Simulation summary

Calculations on tetragonal HgAl2Te4 (space group I-4, #82) with LDA yield a formation energy from the elements of -0.36 eV/atom.
Calculations on Pt6ZnSn (space group Fm-3m) with revTPSS (remark: doubtful: it includes the strain energy of another functional's geometry) yield a formation energy from the elements of -0.41 eV/atom.